At the MACE-MPA-0+D3(BJ) (machine-learned potential) level, Ga₃Al₃As₃SbP₂ (No. 157) shows a volume of 22.8 Å³ per atom.
According to rev-vdW-DF2, W₃MoS₅Te₃ (No. 6) has a volume of 21.1 Å³ per atom.